First-principles data

Compound & Case & Functional & Remark & Result \\
\hline
dissociation of adsorbed SiH2OC(CH3)(CHC(CH3)(O)) into acac* and SiH2* on Ru(10-15) & acac: acetylacetonate & r²SCAN+rVV10//rev-vdW-DF2 & not checked against measurements & ΔEr (each adsorbed species calculated separately) 0.06 eV \\
clean (110) surface of molybdenum & reaction MoCp2H2 → MoH(C5H5)2* + H* (MoCp2H2 = bis(cyclopentadienyl)dihydridomolybdenum), A = 1.12 nm² per cell & rev-vdW-DF2//r²SCAN+rVV10 & not checked against measurements; the product isn't quite the equation's & final-state energy with products adsorbed, relative to reactants at infinite separation -3.92 eV \\